First-principles data

Within r²SCAN, barium tetragermanate (BaGe₄O₉) (#150) is found to have an electronic part of the relative permittivity at the r²SCAN level of 3.24.